4H-germanium [P63/mmc], (11-21)-oriented surface | DFT (r2SCAN) | γ_surf: 1.15 J/m² [experiment: Ge (Fd-3m): surface energy = 1.06 J/m² ({111} implied)]
TiFeO3F [Cc] | r²SCAN+U | formation energy with respect to competing phases: 18 meV atom⁻¹
Ba11Fe6O38As8 [R-3m] | r²SCAN+U | noncollinear stabilization energy relative to the most stable collinear configuration: 25.0 meV per magnetic atom | energy gain of noncollinear order at fixed geometry: 30.5 meV per magnetic atom | stabilisation energy of the lowest-energy order found (collinear or non-collinear) with respect to the candidate's own magnetic order: 25.0 meV per magnetic atom | stabilisation of the most favourable collinear or non-collinear magnetic structure with respect to FM: 260 meV per magnetic atom
FeMnSe2I [C2/m] | r²SCAN+rVV10 | atomic volume: 26.1 A^3/atom
In3MnTi4 [P4/mmm], double counting: fixed, bands: r2scan, kelvin: 600 | r²SCAN+DMFT at 600 K with a fixed double counting, paramagnetic | band gap of the paramagnetic state from DMFT: 0.0 eV | maximum single-axis long-lived local moment of the paramagnetic phase from DMFT: 1.64 Bohr magnetons | largest equal-time local moment along one axis in DMFT: 2.46 Bohr magnetons
FeO3 [I222], (1 1 0)-oriented surface | r²SCAN+U | γ_surf: 0.41 J/m²
NbInO2F2 [Pna21] | hybrid DFT (HSE06) | calculated minimum direct energy gap: 3.08 eV | ρ: 4.84 g/cm³ | formation energy with respect to competing phases: 63 meV atom⁻¹
Al2FeNiS5 [P63mc] | r²SCAN+rVV10 (remark: the magnetic order is undecided) | total magnetic moment per atom: 0.22 μB/atom
GaCu2Ba3 [P63/mcm] | DFT (r2SCAN) | formation enthalpy: -0.18 eV/atom
Ni2La3B2N3 [I4/mmm] | DFT (r2SCAN) | shear modulus G: 72 GPa | elastic modulus: 187 GPa
Zn2SrN2 [P-3m1] | DFT (r2SCAN) | total magnetic moment per atom: 0.00 μB/atom
TlGaSe2 [P41212] | r²SCAN+rVV10 | K0: 34 GPa
Ag3Co3Sb4 [Pm] | r²SCAN+rVV10 | formation enthalpy: -0.01 eV/atom
AlGe4 [P-1] | DFT (r2SCAN) | ρ: 4.79 g/cm³ | formation energy with respect to competing phases: 62 meV atom⁻¹ | cohesive energy of the solid: 3.76 eV/atom | DOS at EF: 0.14 per eV per atom
YC (yttrium monocarbide) [Pna21] | r²SCAN+rVV10 | formation enthalpy: -0.43 eV/atom
WSnTiO7 [R-3m] | r²SCAN+rVV10 | formation enthalpy: -2.25 eV/atom
In2Tl4Se5 [Pna21], (1 1 1)-oriented surface | r²SCAN+rVV10 (remark: perhaps lowered by a distortion) | γ_surf: 0.43 J/m²
MgZn2Be2Te5 [P-3m1] | r²SCAN+rVV10 | calculated band gap: 0.00 eV
Hf3P4 [P4/nmm] | r²SCAN+rVV10 | atomic volume: 17.3 A^3/atom
BiSi2O4 [C2] | r²SCAN+rVV10 | atomic volume: 16.4 A^3/atom
Si2CO2 [P1] | r²SCAN+rVV10 | formation enthalpy: -1.89 eV/atom
Cr2O3 [R-3c] | DFT (r2SCAN) | ρ: 5.24 g/cm³ | formation energy with respect to competing phases: -154 meV atom⁻¹ | cohesive energy of the solid: 5.53 eV/atom [experiment: density = 5.2 g/cm³ (hexagonal), cohesive energy = 5.54 eV per atom (heats of formation)]
MoVP2 [P-6m2] | DFT (r2SCAN) | ρ: 6.26 g/cm³ | formation energy with respect to competing phases: 24 meV atom⁻¹ | cohesive energy of the solid: 5.05 eV/atom | DOS at EF: 0.60 per eV per atom
Fe2PbO4 [P1], start: r²SCAN | G0W0 from r²SCAN | r2SCAN+G0W0 band gap: 3.69 eV | smallest same-spin direct gap from G0W0 on top of r²SCAN: 3.69 eV | exchange splitting of the conduction band minimum from G0W0 on top of r2SCAN: 0.07 eV | valence band edge spin splitting (G0W0 on r2SCAN): 0.00 eV